DD-PBE0 predicts that a peroxide defect formed by hole self-trapping (charge state +2) in low-density a-InGaZnO$_{4}$ (5.24 g/cm³) (mean of sites at the valence band edge) (remark: a learned potential made the glass; not checked against measurements, and a related check on crystals missed) has a transition level below conduction band (+2/0) of 2.41 eV and a transition level above valence band (+2/0) of 1.35 eV.

HSE06 hybrid DFT gives F_O in amorphous In-Ga oxide (In:Ga = 1:5) (averaged across sites) (remark: a learned potential made the glass; not checked against measurements; some of its traps are shallow in r2SCAN, and may ionise in a larger cell) a transition level below conduction band (+1/-1) of -0.39 eV.